{"compound": "Ni3AuIn2", "space_group": "P-6m2, hexagonal", "system": "neutral gold antisite on the indium site (9-fold site), 36 atoms per supercell, pure elements as reference", "method": "PET-OMat-S (machine-learned potential)", "E_f [eV]": 0.80}
{"compound": "Hf2TaS3Se3", "space_group": "P3m1, trigonal", "system": "neutral sulfur antisite on the hafnium site (site 1 of 2), 36-site supercell", "method": "r2SCAN+D3(BJ)", "avg. 1NN radial relaxation around the defect (+ outward, − inward) [angstrom]": -0.006, "maximum atomic displacement in the host lattice [angstrom]": 0.185}
{"compound": "Sb3AsS6", "system": "Se substituting for S (site 4 of 6) in a sheet, 1 in 18", "method": "DFT-HSE06", "remark": "doubtful: it relaxed to a cell whose proportions differ from the given one's by over 8%", "ionisation energy [eV]": 6.03}
{"compound": "Ca2MgPd2", "space_group": "Immm", "system": "(100) surface, 6.5 Å film", "method": "DFT-r2SCAN", "workfunction [eV]": 3.44}
{"compound": "TaNbC2", "space_group": "P-3m1", "method": "DFT-PBEsol", "average DOS within approximately ±0.4 eV of the Fermi level [states/eV per atom]": 0.421}
{"compound": "Ca4Sb2N(100) surface", "space_group": "I4/mmm, tetragonal", "system": "9.5-Å-thick slab", "method": "DFT (LDA)", "remark": "doubtful: it includes the strain energy of another functional's geometry", "specific surface energy [J/m2]": 0.88}
{"compound": "Cu2TiSeTe2", "space_group": "Cmc2_1, orthorhombic", "method": "DFT-PBEsol", "calculated VBM–CBM gap [eV]": 0.00}
{"compound": "ordered Sn0.125Ge0.4375Si0.4375", "space_group": "Pm, monoclinic", "system": "substitutional phosphorus on the tin site (next to 3 Ge and 1 Si), 1 in every 4 substituted", "method": "DFT-r2SCAN", "substitutional energy [eV]": 0.14}
{"compound": "AsP", "space_group": "C2/m, monoclinic", "method": "HSE06+D3(BJ)", "average DOS within approximately ±0.2 eV of the Fermi level [states/eV per atom]": 0.127}
{"compound": "2H-tantalum disulfide", "system": "substitutional hafnium on the tantalum site, 7.14% Hf substitution", "method": "r2SCAN+D3(BJ)", "a-axis lattice constant [angstrom]": 3.335, "lattice parameter c [angstrom]": 12.11, "average of the 6 shortest interatomic distances from the doping site [angstrom]": 2.524, "per-atom volume change ΔV/V0 [%]": 0.999}
{"compound": "TiPbO4", "space_group": "I41md", "system": "neutral O vacancy (next to 1 Pb and 2 Ti), 24-atom cell, from the pure elements", "method": "SOGGA", "remark": "doubtful: it includes the strain energy of another functional's geometry", "E_f [eV]": 1.37}
{"compound": "Ga5N2As3", "space_group": "C2", "system": "neutral O interstitial, 30-atom cell, from the pure elements", "method": "r2SCAN+D3(BJ)", "E_f [eV]": -1.13}